compound & case & method & remark & potential energy referenced to the undisturbed surface and a distant projectile [eV] \\
\hline
bare W(100) surface & one impact of a neutral 15 eV He atom, incident along the normal, on a line that passes 0.42 Å from W at the top and 1.76 Å from W 1.5 Å below the top, slab at 0 K, at the moment of the greatest force on the projectile & r2SCAN & not checked against measurements; one trajectory, not a mean & 13.16 \\
monolayer of MoS2 & one impact of a neutral 5 eV Cl atom, incident along the normal, aimed at a point 0.1 Å from the highest Mo atom, on a line that passes 1.77 Å from S at the top and 1.80 Å from S at the top, slab at 0 K, at the moment of the greatest force on the projectile & RPBE on r2SCAN geometries & not checked against measurements; one trajectory, not a mean & 3.91 \\
bare m-HfO$_2$($\bar{1}$11) surface & one impact of a neutral 25 eV Ar atom, incident along the normal, on a line that passes 0.80 Å from O 1.2 Å below the top and 1.59 Å from Hf 1.2 Å below the top, slab at 0 K, at the moment of the greatest force on the projectile & r2SCAN & not checked against measurements; one trajectory, not a mean & 13.07 \\
p(2×2)-reconstructed clean Si(100) with buckled dimers & one impact of a neutral 50 eV Ar atom, incident at 75° from the normal, on a line that passes 1.56 Å from Si at the top and 1.55 Å from Si 0.7 Å below the top, slab at 0 K, at the moment of the greatest force on the projectile & r2SCAN+rVV10 on r2SCAN geometries & not checked against measurements; one trajectory, not a mean & 4.11 \\
rearranged form of amorphous Si3N4 with NH2 and NH & one impact of a neutral 25 eV Ar atom, incident along the normal, on a line that passes 1.32 Å from N 3.1 Å below the top and 1.86 Å from N 2.8 Å below the top, slab at 0 K, at the moment of the greatest force on the projectile & PBEsol on r2SCAN geometries & not checked against measurements; one trajectory, not a mean; a learned potential made the glass & 13.10 \\
bare Pt(111) surface & one impact of a neutral 6.8 eV Xe atom, target at 0 K, bombarded at 45° to the normal, line of incidence 1.53 and 1.54 Å from two Pt atoms in the top surface plane, when the incident particle experiences the largest force & r2SCAN+rVV10 on r2SCAN geometries & not checked against measurements; one trajectory, not a mean & 2.15 \\
graphite(0001) & one impact of a neutral 30 eV Ar atom, incident along the normal, on a line that passes 0.70 Å from C at the top and 0.72 Å from C at the top, slab at 0 K, at the moment of the greatest force on the projectile & r2SCAN & not checked against measurements; one trajectory, not a mean & 15.37 \\
bare Cu(111) surface & one impact of a neutral 25 eV O atom, incidence: normal, aim offset: 0.1 Å from the highest Cu, impact parameters: 0.10 Å (Cu, top) and 1.36 Å (Cu, 2.1 Å below top), slab: 0 K, frame: max. force on projectile & PBEsol on r2SCAN geometries & not checked against measurements; one trajectory, not a mean & 18.81 \\